Calculated properties

According to scalar-relativistic LDA, the scandium–rhodium neutral-atom pair in isolation (lowest state found, head-on (180° c.m. scattering), c.m. energies) (remark: not checked against measurements) has a closest-approach distance at 1 eV of 1.464 Å, a closest-approach distance at 3 eV of 1.431 Å, a closest-approach distance at 10 eV of 1.346 Å, a closest-approach distance at 30 eV of 1.207 Å, a closest-approach distance at 100 eV of 0.999 Å and a closest-approach distance at 300 eV of 0.797 Å.

According to rev-vdW-DF2, the AlCl3* → AlCl2* + Cl* step on the Al-terminated γ-TiAl(110) slab (remark: this method missed its lab check) has an activation energy from the adsorbed reactant of 0.22 eV and a transition-state energy referenced to the vapour-phase reactant of -1.78 eV.

At the HSE06 on r2SCAN geometries level, an O atom (bonded to 2 In, 1 Ga and 1 Zn at 1.98 to 2.20 Å) in a-InGaZnO4 cooled at a rate of 270 × 10¹² K/s (melt-quench model no. 1, without defects) (remark: such values missed their lab check; a learned potential made the glass) shows a nuclear quadrupole coupling constant C_Q of ¹⁷O of 2.85 MHz.

At the HISS level, the Rh_i defect in baddeleyite-type hafnia (total magnetization (μB): 0 for q = +1, 1 for q = 0) (remark: one charge is never the lowest (negative U); this method missed its lab check) shows a (0/+1) donor level above the valence band of 5.23 eV and a (0/+1) donor level below the conduction band of 1.35 eV.

According to DFT (PBEsol), the Ruddlesden-Popper phase Sr3Hf2O7 ((001)-oriented single-domain C2/c film, misfit strain um = -2%, parent RP axes ordered a ≤ b, 0 K, fixed-strain boundary conditions) (remark: not checked against measurements) has an out-of-plane dielectric constant between fields of ±1 MV/cm of 17.7, an out-of-plane polarization change ΔP⊥ under an applied field of 1 MV/cm of 1.48 μC/cm² and an electrostatic energy density stored at 1 MV/cm along the film normal of 0.74 J/cm³.

According to ωB97M-V//ωB97X-D3(BJ), the dissociation of PtF2⁻ into PtF⁻ and F in the gas phase (remark: not checked against measurements) has an energy change on dissociation at 0 K of 5.48 eV.

At the PBEsol on r2SCAN geometries level, Y_W in a-WN (site average) (remark: not checked against measurements; a learned potential made the glass; only 2 sites gave a value; sites were chosen for an easy hop of the host's atom) shows a migration energy for exchange with a neighbouring W vacancy of 0.34 eV and a ΔQ relative to W self-diffusion (ΔEm − Eb, vacancy mechanism, Eb > 0 for attraction) of -1.22 eV.

According to HSE06 on r2SCAN geometries, an O atom (bonded to 1 Ga and 3 Zn; 2.89 Å from the defect) at an O vacancy (charge 0; the missing O was bonded to 3 Ga; nearest metals Ga at 1.5 Å, Ga at 1.7 Å, Ga at 2.7 Å, Zn at 3.1 Å and Zn at 3.2 Å) in amorphous Ga-Zn oxide (Ga:Zn = 1:1) (remark: such values missed their lab check; a learned potential made the glass) has a nuclear quadrupole coupling constant C_Q of ¹⁷O of 2.90 MHz.

According to r2SCAN+rVV10, Cr_i (intralayer) in free-standing monolayer 2H-MoS2 (remark: the same atoms are lower as another defect; not checked against measurements) has a formation energy for charge state q = 0, with μ_Cr from body-centered cubic Cr of 3.96 eV.

According to r2SCAN meta-GGA, a Ga atom (neighbours O at 1.81, 1.87, 1.99 and 2.08 Å; H at 1.59 Å; nearest metal Ga at 3.04 Å; 1.58 Å from the defect) at an O vacancy holding one H (charge -1; as H on metal; the missing O was bonded to 3 In and 1 Ga; nearest metals Ga at 1.7 Å, In at 1.8 Å, In at 2.5 Å, Ga at 3.6 Å and Ga at 3.7 Å) in amorphous In-Ga-O with In:Ga = 1:1 (remark: not checked against measurements; a learned potential made the glass; metals trap two of the electrons, and in HSE06 such forms are almost never as stable as charge +1; without the cell's charged background, about 0.2 eV higher per unit of positive charge; with the core hole its sign may differ) has a ΔEB(Ga 1s, initial state) with respect to the pristine-film Ga average of 0.05 eV and an initial-state ΔBE(Ga 1s) vs. the same atom without the defect of 0.25 eV.

At the r2SCAN+rVV10 level, one Au atom on free-standing graphene with a single C vacancy under 6% biaxial tensile strain (relaxed adsorption geometry) (remark: this method missed its lab check) shows an out-of-plane distance from the center plane of the sheet of 0.95 Å.

According to HSE06 (partly with r2SCAN force constants) + T-matrix and Boltzmann transport, Ag on C's site in C in Fd-3m (neutral, 3 unpaired electrons) (remark: the same calculation in r2SCAN missed its lab check; leaves out scattering by the defect's spin or reorientation; from a small supercell, whose images affect the defect strongly) has a defect density required to reduce the lattice thermal conductivity by 10% at room temperature of 1.4e+18 cm^-3 and a defect density required to reduce the lattice thermal conductivity by 50% at room temperature of 2e+19 cm^-3.